Simulation summary

- CoCuAl2 (P4/mmm, tetragonal): DFT-PBEsol bulk elastic modulus 163 GPa
- BaSr2ZnSi2O8 (P-3m1, trigonal): CAM-B3LYP bulk elastic modulus 113 GPa
- SrZn2GaSi (I4mm, tetragonal): DFT-HSE06 bulk elastic modulus 62 GPa
- NiAl5 (I4/mcm): DFT-PBEsol bulk elastic modulus 102 GPa
- Pt3AuAl8 (Pm-3m, cubic): DFT-HSE06 bulk elastic modulus 132 GPa
- La2LuAlO6 (P21/c): DFT-PBEsol bulk elastic modulus 170 GPa
- ZnSiSb2 (Pna2_1, orthorhombic): DFT-PBEsol bulk elastic modulus 56 GPa
- NbTa2Mo5 (I4/mmm, tetragonal): DFT-PBEsol bulk elastic modulus 251 GPa